First-principles data

Compound & Space group & Method & Remark & Static relative permittivity \\
\hline
YScInN3 & P2/m & PBEsol & doubtful & 86.9 \\
Sn2SiGeO8 & Immm & LDA & - & 12.7 \\
Na4MgTe2BrCl & I4mm & LDA & - & 13.5 \\
La2O2Te & I4/mmm & PBEsol & - & 21.4 \\
K2MgZnF6 & Fm-3m & PBE & - & 8.2 \\
ZnCd2S3 & Cmc2_1 & PBE & - & 9.9 \\
Mg2GeSiN4 & Pc & PBEsol & - & 9.0 \\
LiBaPdH3 & P6_3/mmc & PBE & - & 15.5 \\